Simulation summary

Within PBE, Na2HCl (R-3m, rhombohedral) ((10-10) in-plane biaxial strain of +1%) is found to have an E_strain of 0.408 meV per atom and a ⟨σ_∥⟩ (tension positive) of 0.391 GPa.

Within PET-OMat-S (machine-learned potential), InGa4As5 (R3m) (+0.8% uniaxial strain along [1-100]) is found to have an E_strain of 0.443 meV per atom and a uniaxial stress σ (positive in tension) of 0.699 GPa.

GeSi3 (C2/m, monoclinic) ([100] axis strained uniaxially by +0.75%) was studied in GFN1-xTB (tight binding), where its E_strain equals 0.506 meV per atom and its uniaxial stress σ (positive in tension) equals 0.959 GPa.

strontium calcium oxide (SrCaO2) (P-6m2, hexagonal) ([1-100] axis strained uniaxially by +1%) was studied in rigid-ion Morse (force field), where its E_strain equals 0.507 meV per atom and its uniaxial stress σ (positive in tension) equals 1.080 GPa.

AlB3N4 (P-43m, cubic) (uniaxially strained by +4.5% along [111], zero transverse strain) was studied in PBEsol+D3(BJ), where its E_strain equals 27.32 meV per atom and its uniaxial stress σ (positive in tension) equals 27.63 GPa.

Within PET-OMat-S (machine-learned potential), Al8BC5 (R-3m, rhombohedral) ([0001] axis strained uniaxially by -1.6%) is found to have an E_strain of 2.892 meV per atom and a uniaxial stress σ (positive in tension) of -4.670 GPa.

MgZn2O3 (Imm2) (+2.4% uniaxial strain along [001]) was studied in vdW-DF2, where its E_strain equals 1.509 meV per atom and its uniaxial stress σ (positive in tension) equals 1.607 GPa.

Within r²SCAN, NaNCO (R3m, rhombohedral) ([0001] axis strained uniaxially by +2.4%) is found to have an E_strain of 2.114 meV per atom and a uniaxial stress σ (positive in tension) of 2.051 GPa.

Within PBEsol, NiAl7 intermetallic (C2/m, monoclinic) ((001) in-plane biaxial strain of -1.5%) is found to have an E_strain of 3.893 meV per atom and a ⟨σ_∥⟩ (tension positive) of -3.016 GPa.

SrSi6N8 (Imm2, orthorhombic) ([001] axis strained uniaxially by -1.5%) was studied in PBEsol, where its E_strain equals 2.774 meV per atom and its uniaxial stress σ (positive in tension) equals -4.888 GPa.

zinc-blende aluminum phosphide ((110) in-plane biaxial strain of +2.4%, no out-of-plane cell relaxation) was studied in LDA, where its E_strain equals 14.62 meV per atom and its ⟨σ_∥⟩ (tension positive) equals 4.706 GPa.

In2AsSb (P3m1, trigonal) ([0001] axis strained uniaxially by +1.5%) was studied in PBE, where its E_strain equals 1.486 meV per atom and its uniaxial stress σ (positive in tension) equals 1.150 GPa.

Na4K4SiGe3As8 (C2, monoclinic) ((001) in-plane biaxial strain of -3.6%) was studied in PBE, where its E_strain equals 8.549 meV per atom and its ⟨σ_∥⟩ (tension positive) equals -1.337 GPa.

lanthanum yttrium lutetium oxide (LaYLu2O6) (Pm, monoclinic) ([100] axis strained uniaxially by -2%) was studied in PET-OMAD-S (machine-learned potential), where its E_strain equals 1.435 meV per atom and its uniaxial stress σ (positive in tension) equals -1.814 GPa.

A15 Nb3Al (Pm-3n) (+1% biaxial strain in the (110) plane) was studied in AM05 (remark: doubtful), where its E_strain equals -1.654 meV per atom.

tetragonal RhTi ((001) in-plane biaxial strain of +2.4%) was studied in r²SCAN (remark: doubtful), where its E_strain equals 7.948 meV per atom.

Within PET-OMAD-S (machine-learned potential), indium aluminum antimonide (InAlSb2) (P3m1, trigonal) ([11-20] axis strained uniaxially by +2%) is found to have an E_strain of 2.228 meV per atom and a uniaxial stress σ (positive in tension) of 1.149 GPa.

Within rev-vdW-DF2, GeBiSb3Te7 (P3m1, trigonal) ((11-20) in-plane biaxial strain of -4.5%) is found to have an E_strain of 37.42 meV per atom and a ⟨σ_∥⟩ (tension positive) of -4.638 GPa.

Within revPBE, strontium silver silicide (SrAg2Si2) (I4/mmm, tetragonal) ((001) in-plane biaxial strain of +2%) (remark: doubtful) is found to have an E_strain of 5.041 meV per atom.

KAg3Se2 (C2/m) (+1.6% biaxial strain in the (010) plane) was studied in PBEsol, where its E_strain equals 2.143 meV per atom and its ⟨σ_∥⟩ (tension positive) equals 0.921 GPa.

Within PBEsol, a free-standing 2D crystal of H2ZnO2 (+1% equibiaxial in-plane strain) is found to have an E_strain of 0.816 meV per atom and an average in-plane stress (tensile positive) of 0.902 N/m.

CuLi2TeS3I (Cm, monoclinic) ((010) in-plane biaxial strain of +2%, no out-of-plane cell relaxation) was studied in PET-OMat-S (machine-learned potential), where its E_strain equals 3.502 meV per atom and its ⟨σ_∥⟩ (tension positive) equals 1.093 GPa.

Within PBE, aluminum indium oxide (AlIn3O6) (R3, rhombohedral) ((0001) in-plane biaxial strain of -1.6%) is found to have an E_strain of 7.128 meV per atom and a ⟨σ_∥⟩ (tension positive) of -5.911 GPa.

Within PBEsol, gallium aluminum nitride (Ga3AlN4) (P3m1, trigonal) (uniaxially strained by +2% along [0001], zero transverse strain) is found to have an E_strain of 4.913 meV per atom and a uniaxial stress σ (positive in tension) of 7.376 GPa.

Within r2SCAN+rVV10, a free-standing 2D crystal of thallium iodide (+6% equibiaxial in-plane strain) is found to have an E_strain of 33.75 meV per atom and an average in-plane stress (tensile positive) of 1.270 N/m.

rubidium platinum palladium fluoride (Rb4PtPdF12) (R-3m, rhombohedral) ((0001) in-plane biaxial strain of -0.8%) was studied in PET-OMat-S (machine-learned potential), where its E_strain equals 0.198 meV per atom and its ⟨σ_∥⟩ (tension positive) equals -0.214 GPa.

zinc metasilicate (Cm, monoclinic) ((001) in-plane biaxial strain of +2%, no out-of-plane cell relaxation) was studied in rigid-ion Morse (force field), where its E_strain equals 9.044 meV per atom and its ⟨σ_∥⟩ (tension positive) equals 6.890 GPa.

Within PET-OMat-S (machine-learned potential), strontium aluminum tantalate (P4/mmm, tetragonal) (shear strain of +3.6% between the [001] and [100] directions) is found to have an E_strain of 5.473 meV per atom and a σ_shear of 3.940 GPa.

lutetium indium gallium oxide (LuInGa2O6) (P-3m1, trigonal) ((0001) in-plane biaxial strain of -3%, no out-of-plane cell relaxation) was studied in PET-OMat-S (machine-learned potential), where its E_strain equals 28.03 meV per atom and its ⟨σ_∥⟩ (tension positive) equals -13.36 GPa.

Ge5Si3 (Cm, monoclinic) ((001) in-plane biaxial strain of +3%) was studied in LDA, where its E_strain equals 18.64 meV per atom and its ⟨σ_∥⟩ (tension positive) equals 4.432 GPa.

marcasite-type FeSe2 (Pnnm) (+1.2% uniaxial strain along [010]) was studied in LDA (remark: doubtful), where its E_strain equals 2.278 meV per atom and its uniaxial stress σ (positive in tension) equals 3.803 GPa.

Within PBE, copper indium gallium oxide (Cu2InGaO4) (P-3m1, trigonal) ((10-10) in-plane biaxial strain of +2%) is found to have an E_strain of 8.187 meV per atom and a ⟨σ_∥⟩ (tension positive) of 5.143 GPa.